Formula & Case & Functional & Remark & Result \\
\hline
the reaction CH2CH2CHC* → CHCH2CHC* + H* on Ru(0001) & - & r2SCAN+rVV10//rev-vdW-DF2 & the same calculation in rev-vdW-DF2 missed its lab check & barrier height from the adsorbed reactant to the transition state 0.36 eV \\
the gas-phase abstraction WCl5 + SiH3 → WCl4 + SiH3Cl & - & collision theory for hard spheres 5 Å across & not checked against measurements; no saddle was found, and the real rate may be far lower & log10 rate constant (upper bound, cm3 molecule-1 s-1, 100 °C, high-P limit) -9.4; log10 rate constant (upper bound, cm3 molecule-1 s-1, 200 °C, high-P limit) -9.3; log10 rate constant (upper bound, cm3 molecule-1 s-1, 300 °C, high-P limit) -9.3; log10 rate constant (upper bound, cm3 molecule-1 s-1, 400 °C, high-P limit) -9.3 \\
gaseous Nb(NH2)3⁻ & quartet, anion of: triamidoniobium & r2SCAN-D4//ωB97X-D3(BJ) & a ground state's spin is unsure & ΔE_el(quartet → doublet) 0.02 eV \\
O vacancy near the interface of SiO2 on Si(001) under 1.5% biaxial compression & 0.3 Å into the Si from interface 1, at a site bonded to 2 Si & hybrid DFT (HSE06) & one site in one model; shallow levels aren't counted & stable defect charge state q from VBM to CBM of Si 0.00 e \\
reaction Rh(C2H4)2Cp(g) + Al(N(CH3)2)3(g) → RhAl(s) + CpH(g) + 2 CH3NCH2(g) + 2 C2H4(g) + HCN(g) + H2(g) + CH4(g) & - & r2SCAN+rVV10//rev-vdW-DF2 & this method missed its lab check, putting depositions too far uphill & E_elec(products) − E_elec(reactants) 3.01 eV; thermodynamic driving force as ΔG of reaction at 200 °C, each gas at 1 bar -1.97 eV; thermodynamic driving force as ΔG of reaction at 300 °C, each gas at 1 bar -2.87 eV; thermodynamic driving force as ΔG of reaction at 400 °C, each gas at 1 bar -3.77 eV \\
Pt(CH2)(CH3)2Cp adsorbed on Si-terminated PtSi(011) (axes b < a < c) & - & optB88-vdW//rev-vdW-DF2 & the same calculation in rev-vdW-DF2 missed its lab check & E_form (ref. Pt(s), CH₄(g), H₂(g)) 6.81 eV \\
free pair of neutral tellurium and barium atoms & state: lowest found, energy reference: free atoms & scalar-relativistic PBE0 & not checked against measurements & interaction energy at a separation of 0.8 Å 797.8 eV; interaction energy at a separation of 0.9 Å 513.6 eV; interaction energy at a separation of 1 Å 336.5 eV; interaction energy at a separation of 1.1 Å 227.3 eV; interaction energy at a separation of 1.2 Å 157.6 eV; interaction energy at a separation of 1.3 Å 111.0 eV \\
pristine Pt(111) & one impact of a neutral 6.8 eV Xe atom, target at 0 K, bombarded at 30° to the normal, line of incidence 0.85 and 1.93 Å from two Pt atoms in the top surface plane, depth zero at the highest host atom, negative on the vacuum side & r2SCAN molecular dynamics & one trajectory, not a mean & kinetic energy of the substrate at t = 1.3 fs 0.00 eV; kinetic energy of the substrate at t = 24 fs 0.00 eV; kinetic energy of the substrate at t = 44.4 fs 0.00 eV; kinetic energy of the substrate at t = 64.9 fs 0.00 eV; kinetic energy of the substrate at t = 86.4 fs 0.05 eV; kinetic energy of the substrate at t = 118.6 fs 1.48 eV \\